Within r2SCAN+rVV10, C17H13N in C2/c is found to have an energy above the ground-state hull of 168 meV per atom, an atomization energy per atom of 5.34 eV/atom and a theoretical density of 1.31 g/cm3. Within r2SCAN meta-GGA, Ba2AmTaO6 in C2/m is found to have a net magnetization of 0.6 Bohr magnetons per atom. Within r2SCAN meta-GGA, Al20FeU2 in I-42m is found to have a U-projected spin moment magnitude from a calculation with spin-orbit coupling of 1.86 Bohr magnetons. Ti3CoAu in Cmcm was studied in r2SCAN meta-GGA, where its local magnetic moment on Co equals -1.40 Bohr magnetons and its local magnetic moment on Au equals 0.06 Bohr magnetons. Within r2SCAN meta-GGA, Cu2Pt3 in P-3m1 is found to have a number of electrons in occupied 5d states per Pt atom of 9.0, an occupied Pt 5d band centre relative to E_F of -3.33 eV, a number of electrons in occupied 3d states per Cu atom of 9.8 and an occupied Cu 3d band centre relative to E_F of -2.25 eV. V4SiTe8 in F-43m was studied in r2SCAN+rVV10, where its DOS at the Fermi level (SOC included) equals 0.80 per eV per atom. Sn3GaAg4Sr2 in P-4m2 was studied in r2SCAN meta-GGA, where its number of electrons in occupied 5s states per Sn atom equals 1.6, its occupied Sn 5s band centre relative to E_F equals -7.37 eV, its number of electrons in occupied 5p states per Sn atom equals 3.4 and its occupied Sn 5p band centre relative to E_F equals -2.31 eV. Ag5Ir2La4 in P2/m was studied in r2SCAN meta-GGA, where its Im ε_inter at ħω = 0.5 eV equals 80, its Im ε_inter at ħω = 0.75 eV equals 49, its Im ε_inter at ħω = 1 eV equals 35, its Im ε_inter at ħω = 1.25 eV equals 27, its Im ε_inter at ħω = 1.5 eV equals 22 and its Im ε_inter at ħω = 2 eV equals 16.